At the r²SCAN+rVV10 level, non-polar orthorhombic (Pbcn) HfO2 with Zr on 50% of the cation sites, with the dopants filling adjacent cation planes in turn, normal to the polar phase's c axis (stress-free, Hf16Zr16O64 cell) shows a volume per cation of 36.68 Å³.
According to RPBE//rev-vdW-DF2, cobalt diphosphide (CoP2) (space group P21/c, monoclinic) (remark: not checked against measurements) has a free energy of formation from the elements (solid Co + black phosphorus) at 200 °C, harmonic approximation of -0.481 eV/atom, a free energy of formation from the elements (solid Co + black phosphorus) at 300 °C, harmonic approximation of -0.474 eV/atom and a free energy of formation from the elements (solid Co + black phosphorus) at 400 °C, harmonic approximation of -0.467 eV/atom.
According to optB88-vdW//rev-vdW-DF2, surface decomposition of SiCl2N(CH3)2* to SiClN(CH3)2* + Cl* on the Si termination of TiSi2(111) in the C54 phase (remark: not checked against measurements) has an energy change of the surface reaction, each species adsorbed on its own of 0.43 eV.
At the LC-ωPBE-D3(BJ)/SMD//B3LYP-D4 level, the cleavage of the Si-N bond in Si(NHSiH3)2F-NHSiH3 (Si3N4 cluster model) by aqueous HF in the presence of H3PO4 (extra explicit H2O: 3, etchant: 1 mol/L, preassociated, mechanism: associative) (remark: this method missed its lab check) shows a free energy of the pre-reaction complex with respect to the isolated reactants at 25 °C of 16.0 kJ/mol, a relative Gibbs energy of TS1 (Si-F bond forming and H transfer, 25 °C, separated reactants taken as zero) of 42.1 kJ/mol, a free energy of intermediate 1 (adduct) at 25 °C with respect to the separated reactants of -11.7 kJ/mol, a Gibbs energy ΔG at 25 °C of transition state 2 (2 hydrogen transfers) referenced to infinitely separated reactants of 4.1 kJ/mol, a G_rel of intermediate 2 (adduct, 25 °C, reference: reactants at infinite separation) of -3.3 kJ/mol and a free-energy change at 25 °C on going from the isolated reactants to the third transition state (formation of the Si-O bond) of 11.3 kJ/mol.
At the scalar-relativistic LDA level, an isolated neutral O–Ti atom pair (lowest-energy electronic solution found, vs. two non-interacting atoms) (remark: not checked against measurements) shows an interaction energy at a separation of 0.9 Å of 31.93 eV, an interaction energy at a separation of 1 Å of 15.00 eV, an interaction energy at a separation of 1.1 Å of 4.767 eV, an interaction energy at a separation of 1.2 Å of -1.680 eV, an interaction energy at a separation of 1.3 Å of -5.653 eV and an interaction energy at a separation of 1.4 Å of -7.900 eV.
At the r2SCAN meta-GGA level, a free-standing 0.6 nm diameter [110] nanowire of titanium monoaluminide (TiAl) (space group P4/mmm, tetragonal) (indices of the four-atom cell, 5 atoms per repeat, as Al3Ti2) (remark: this method missed its lab check on elements' work functions; magnetic here, unlike the bulk, perhaps spuriously) shows a Φ of 4.20 eV.
According to r²SCAN+rVV10, a surface Ir atom (bonded to 9 Ir, and to Si of the adsorbate; 0.1 Å above the adsorbate-free surface's top heavy atom) beside reacted SiMe3Cl (split into C3H9Si (on Ir) and Cl (on Ir)) on bare (111)-oriented iridium surface (adsorbed at an areal density of 0.98/nm²) (remark: other products may be lower) has a shortest Ir–Ir bond length of 2.69 Å, a largest bonded Ir–Ir distance of 2.76 Å and a distance from surface Ir to the bonded Si atom of the adsorbate of 2.42 Å.
At the PBE0-D3(BJ)//ωB97X-D3(BJ) level, the gas-phase dissociation SiF3(NHtBu) → SiF2(NHtBu) + F (remark: not checked against measurements) shows a bond dissociation energy D_0 of 6.75 eV.
According to RPBE//r²SCAN+rVV10, the reaction F(g) → F(surface) on F adsorbed on clean AlN(10-10), coverage 6.5 nm⁻² (lateral cell area of 0.93 nm²) (remark: not checked against measurements; a rebuilt layer, which a real surface needn't reach) has a mean reaction energy between zero coverage and this coverage of -4.98 eV.
According to LDA on r²SCAN geometries, slip by 1/2[110] on (001) in calcium difluoride (CaF2) (space group Fm-3m, cubic) (d = 1.36 Å between the atomic planes on either side of the cut) (remark: not checked against measurements) has an unstable SFE with out-of-plane relaxation only of 1291 mJ/m².
According to rev-vdW-DF2, substitutional Ru at the Ti site 5.1 Å below the Si/Ti-terminated Ti5Si3(0001) surface (remark: this method missed its lab check on pure metals) has a substitution energy E_sub (Ru on the Ti site, elemental solid reference states) of 0.68 eV.
According to r2SCAN meta-GGA, nitrogen incorporated in place of oxygen in an amorphous oxide of In, Ga and Zn in the atomic ratio 2:1:2 (O site, pre-defect bonds 1.93/1.93 Å to Zn and 2.16/2.22 Å to In, E_F = E_C, vs. ½N2 and ½O2) (remark: a learned potential made the glass; not checked against measurements, and a related check on crystals missed; a single hole may be bound too weakly; one site in one model) has a ΔE_f (charge 0) of 4.80 eV.
According to GGA-PBEsol, Mn 3-mer on clean Ge(100) reconstructed p(2×2) with buckled dimers (lowest-energy configuration found, surface reaction allowed) (remark: the same calculation in r2SCAN+rVV10 missed its lab check; may include a change of the surface itself; an atom lies within the surface; it reacts with the surface, and a lower structure may well be missing) has a per-atom atomisation energy of the adsorbed cluster into gas-phase atoms, leaving the clean slab of 3.53 eV.
At the ωB97M-V//r²SCAN+rVV10 level, the reaction [C4H12NSi]* + Ru(PhEt)(Et-chd) → [C4H12NSi]Ru(PhEt)* + Et-chd (Ru(PhEt)(Et-chd) = (1-ethyl-1,4-cyclohexadiene)(ethylbenzene)ruthenium) at a full inhibitor layer of bis(dimethylamino)dimethylsilane (bound by SiMe2(NMe2)2 + H* → SiC4H12N* + C2H7N; 0.7 per nm²) on methylated amorphous SiO2 (a model of SiOCH), with 2.8 Si-CH3 and 1.4 OH per nm² (1.45 nm² cell) (remark: not checked against measurements; one patch of a glass that a learned potential made; other bonds change too; the slab may have a lower form) shows a ΔE_rxn (separated reactants → separated products) of 1.73 eV.
According to HSE06 (relaxed in HSE06), oxygen vacancy (V_O) in low-density amorphous InGaZnO4 (ρ = 4.75 g/cm³) (simulation cell of 168 atoms, sample ID 8, Fermi level at the conduction band bottom, energies vs. ½O2) (remark: a learned potential made the glass; not checked against measurements; corrected for the glass's own relaxation; a lower path may be missing) has an E_form,min + E_mig (long-range), charge +2 of 4.30 eV.
At the r²SCAN-D4//ωB97X-D3(BJ) level, gaseous CNMe (name: methyl isocyanide) (remark: this method's mean absolute error is over its lab check's limit) shows a vertical IP of 11.10 eV.
According to r²SCAN+rVV10//rev-vdW-DF2, SiFCH3 adsorbed on Co/Si-terminated CoSi(100) (remark: the same calculation in rev-vdW-DF2 missed its lab check; the slab's lower magnetic state isn't used) has an E_f (vs. CH4(g), SiH4(g), HF(g), H2(g)) of -1.82 eV.
At the PBEsol (partly with r²SCAN force constants) + T-matrix and Boltzmann transport level, fluorine incorporated on the oxygen sublattice in monoclinic zirconium oxide (space group P21/c, monoclinic) (3-fold O site, q = +1, 1e20 cm⁻³ defects, no phonon-carrier scattering, a < b < c setting) (remark: the same calculation in r2SCAN missed its lab check on dopants that give free carriers; the defect's scattering is probably a little low; the host's anharmonic force constants fit less well than usual) shows a κ_L along a at 300 K of 10.1 W/mK, a κ_ph (∥ b, T = 300 K) of 12.1 W/mK and a κ_lat normal to the ab plane at 300 K of 8.99 W/mK.
According to non-spin-polarized r²SCAN+rVV10//rev-vdW-DF2, AlH2F* → AlH2* + F* on W(110) (remark: the same calculation in rev-vdW-DF2 missed its lab check; these minima needn't be the lowest) has a forward energy barrier measured from the nearest reactant-side minimum along the reaction path of 0.417 eV and a barrier of the reverse reaction from the nearest minimum on the product side of the transition state of 0.271 eV.
According to rev-vdW-DF2, Al(CH3)3I* on Al-terminated Al3Ta(110) (remark: this method missed its lab check) has a reaction energy to form it from solid aluminum and gaseous CH4, HI and H2 of -0.43 eV.
According to transition-state theory on HSE06-D3(BJ)//r²SCAN+rVV10, the reaction [C2F3O2]* + MoO2Cl2 → Cl* + [C2F3O2]MoO2Cl at a full inhibitor layer of CF3COOH (bound by CF3COOH + NH2* → C2O2F3* + NH3; 3.4 per nm²), less one molecule per cell, on a-Si3N4 slab terminated by NH2 (4.3 nm⁻²) and NH (4.3 nm⁻²) (A = 1.16 nm², P = 10 Pa) (remark: not checked against measurements; its edge-sharing tetrahedra may be unusually reactive; one patch of a glass that a learned potential made; the slab has a lower form; with estimated vibrations) has a log10 of the surface reaction rate constant relative to the adsorbed state, k in s⁻¹, T = 400 °C of -1.9.
At the scalar-relativistic LDA level, an isolated pair of neutral Co and Tl atoms (lowest electronic state found, head-on collision, by centre-of-mass energy) (remark: not checked against measurements) shows a classical turning point at 300 eV of 0.888 Å, a classical turning point at 1000 eV of 0.660 Å and a classical turning point at 3000 eV of 0.4832 Å.
According to dielectric-dependent range-separated hybrid r²SCAN, a vacancy of S in free-standing monolayer SnS (puckered) has a preferred charge state when the Fermi level lies at the middle of the band gap of 0.00 e, a most positive stable charge state of 2 e and a minimum stable charge state of -2 e.
According to RPBE on r²SCAN geometries, a neutral nitrogen monovacancy in vanadium mononitride (VN) (space group P-6m2, hexagonal) (remark: not checked against measurements) has a defect formation energy with N2 as the reference of 2.97 eV.
According to HSE06 on r²SCAN+rVV10 geometries, rock salt-type GaN:Mg,Ti (25% Mg, 25% Ti, relative to all cations) (σ = 0, single SQS configuration, Ga24Mg12Ti12N48) (remark: not checked against measurements) has a valence band offset relative to the wurtzite phase (anion-aligned) of 0.00 eV and a conduction band minimum relative to that of the wurtzite phase, anion-aligned of -0.44 eV.
According to RPBE, the homoepitaxial Cu adatom on fcc Cu(100) (larger surface supercell with 175 sites in total, non-reconstructed) (remark: the same calculation in r2SCAN missed its lab check) has a migration barrier of 0.51 eV.
According to B3LYP-D4/C-PCM with 12 explicit outer waters, aqueous [Pd(NH2OH)(H2O)3]²⁺ (square planar, singlet, ligand bound by 1 amine N, protonated at O on N; ligand, in any protonation state: hydroxylamine) (remark: a structure keeps a stray imaginary mode) has a mean palladium–amine nitrogen bond length of 2.012 Å, an average Pd–O distance to the coordinated water molecules of 2.066 Å, a number of solute–H···OH₂ hydrogen bonds to the outer waters of 8 and a number of H-bonds accepted from outer-shell waters of 3.
According to ωB97M-V/SMD//B3LYP-D4, the hydrolytic cleavage of the Si–Cl bond in SiCl(OH)2-Cl in liquid water (+3 explicit H2O, pure H2O, associative) (remark: this method missed its lab check) has a gas-phase electronic contribution to the activation free energy at 25 °C of 29.9 kJ/mol, a solvation part of ΔG_act (continuum model, T = 25 °C) of -50.9 kJ/mol, a ΔZPE term of the free-energy barrier ΔG‡ at 25 °C of 10.1 kJ/mol, a thermal correction to ΔH‡ at 25 °C (ZPE not included) of -0.5 kJ/mol and an entropy term (-TΔS) of the free energy barrier at 25 °C of 45.2 kJ/mol.
According to HSE06 ΔSCF, a Si atom (bonded to 4 O at 1.61 to 1.64 Å; 5.5 Å into the amorphous SiO2 from the interface) in a stack of structural model 2 of SiO2 on (111)-oriented Si (remark: atoms' shifts narrowly missed their lab check; one small model of the interface; the frozen core made Si's shifts 12% too large in test molecules; includes this model's interface dipole) has a Si 2p chemical shift from the average binding energy in the bulk-like region of the elemental Si of 4.17 eV.
According to ωB97X-D3(BJ), gaseous SiEtCl3 (name: trichloro(ethyl)silane) has a zero point energy (ZPE) of 1.963 eV.
According to r2SCAN meta-GGA, an O atom (bonded to 3 Ga; to 2 Ga and 1 Zn without the defect; 2.36 Å from the defect) at interstitial H (charge -1; as a hydroxyl; nearest metals Ga at 2.3 Å, In at 2.4 Å, Ga at 2.6 Å, Zn at 2.6 Å and In at 2.6 Å) in a-InGaZnO (In:Ga:Zn = 1:2:1) (remark: not checked against measurements; a learned potential made the glass; metals trap two of the electrons, and in HSE06 such forms are almost never as stable as charge +1; includes a lasting rearrangement of the glass; without the cell's charged background, about 0.2 eV higher per unit of positive charge; with the core hole its sign may differ) has a ΔE_B(O 1s, initial state) with respect to the pristine-film O average of -0.50 eV and an initial-state O 1s core-level binding energy shift relative to the same atom in the defect-free structure of -0.63 eV.
According to ωB97M-V/SMD//B3LYP-D4, the aqueous reaction NH2OH + Si(OH)3(SiH3) → Si(OH)3(ONH2) + SiH4 (undissociated molecules at 1 mol/L in pure water, no explicit solvent) (remark: checked against only a few measurements) has a free energy of reaction ΔG_r (T = 25 °C) of -115.6 kJ/mol and a ΔE_elec of reaction of -112.1 kJ/mol.